{"compound": "cubic In4Sb3As", "space_group": "P-43m, cubic", "method": "RPBE+D3", "mixing energy relative to InAs and InSb in the F-43m structure [meV per atom]": 14.06}